DFT results

crystal & space group & theory & result \\
\hline
KRbCs4Sb2 & P-6m2 & r2SCAN+rVV10 & volume per atom 50 Å³/atom \\
ZnCo4Fe & Cmmm & r²SCAN & d(log moment)/d(log volume) 0.46; bulk modulus under hydrostatic loading 180 GPa \\
ZnIr2Sr & R-3m & r²SCAN & total magnetic moment per atom 0.0 Bohr magnetons per atom \\
Ti2VIr & P4/mmm & r²SCAN & ε1 at 633 nm 0.60; ε″(633 nm) 24 \\